Task: estimate the HSE06 result for the Hf_Al-O_N associate in 2H-aluminium nitride (charge -1, spin 1/2, about Cs symmetry, nucleus: Al with 4 N at 1.88 to 1.89 Å, 5.32 Å from the atom with the most spin, mean of 2 alike).
Answer: aluminum-27 nuclear quadrupole coupling eQV_zz/h 1.70 MHz, asymmetry parameter of the electric-field-gradient (EFG) tensor 0.24, Voronoi spin population of the atom 0.006 electrons, s-orbital spin population in the atom's PAW sphere 0.002 electrons and l = 1 component of the spin population in the atom's PAW sphere 0.003 electrons